DFT results

Crystal, Space group, Functional, Remark, Excess enthalpy over a mechanical mixture of P4mm BaSrTi2O6 and P4mm BaSrHf2O6 [meV atom⁻¹]
orthorhombic ordered Ba0.5Sr0.5Hf0.5Ti0.5O3, "Pmm2, No. 25", GGA-PBE, doubtful: the cell and its end members may not have kept one structure, 2.900